First-principles data

## amorphous Si3N4 with 4.3 NH2 and 4.3 NH per nm², MoCl5 adsorbed on a full inhibitor layer of hexafluoroacetylacetone (enol) (bound by Hhfac + NH2* → C5HO2F6* + NH3; 1.7 per nm²), 1.16 nm² cell
transition-state theory on optB88-vdW//r2SCAN+rVV10 results
remark: not checked against measurements; one patch of a glass that a learned potential made; the slab has a lower form; with estimated vibrations
Arrhenius activation energy of molecular desorption (400 °C): 0.65 eV
log10 of the rate constant of molecular desorption in s⁻¹ (250 °C): 10.2
log10 of the rate constant of molecular desorption in s⁻¹ (400 °C): 11.7
log10 of the rate constant of molecular desorption in s⁻¹ (550 °C): 12.5